Q: What does GGA-PBEsol give for NaCl-type BaTe (-2.4% uniaxial strain along [001])?
A: The calculated band gap E$_g$ is 1.51 eV.

Task: estimate the GGA-PBEsol result for Li$_2$RhIn (F-43m).
Answer: calculated band gap E$_g$ 0.00 eV

Q: What does GGA-PBEsol give for YRuBi (F-43m)?
A: The calculated band gap E$_g$ is 0.00 eV.

Q: What does vdW-DF-C09 give for InSb$_3$S$_6$ (R3m) (+6.75% shear strain between [11-20] and [1-100])?
A: The calculated band gap E$_g$ is 0.32 eV.

Q: What does HSE give for Li2MgSn (P63/mmc)?
A: The calculated band gap E$_g$ is 0.00 eV.

Task: estimate the HSEsol result for ScTaO$_4$ (P-1) (+1% uniaxial strain along [100]).
Answer: calculated band gap E$_g$ 4.92 eV

Task: estimate the SCAN result for MoTi$_2$N$_3$ (P-3m1) (on the lattice of HfTi2N3).
Answer: calculated band gap E$_g$ 0.00 eV

Task: estimate the r²SCAN result for Sc2MnS4 (Fd-3m).
Answer: calculated band gap E$_g$ 1.07 eV

Task: estimate the WC result for Sn$_2$BiNbO$_6$ (Amm2).
Answer: calculated band gap E$_g$ 2.33 eV

Q: What does GW (G₀W₀@PBE) give for CO$_2$ (P3$_1$21)?
A: The calculated band gap E$_g$ is 9.09 eV.

Task: estimate the GGA-PBE result for BaGeCO (P3m1) (on the lattice of PbGeCO).
Answer: calculated band gap E$_g$ 0.00 eV

Q: What does GGA-PBE give for MnCoSb$_2$As$_2$ (Pm)?
A: The calculated band gap E$_g$ is 0.00 eV.

Q: What does PBE0@PBE give for Pb4S2SeTe (Pm) (+2.25% biaxial strain in the (100) plane, other dimensions held)?
A: The calculated band gap E$_g$ is 1.21 eV.

Task: estimate the HSE06@PBE result for Ta3N5 (Imm2) (+1.5% biaxial strain in the (001) plane).
Answer: calculated band gap E$_g$ 2.60 eV

Task: estimate the GGA-PBE result for CsRbSn2Cl6 (P4/mmm).
Answer: calculated band gap E$_g$ 0.63 eV

Q: What does rSCAN give for MoReSTe$_3$ (P3m1)?
A: The calculated band gap E$_g$ is 0.00 eV.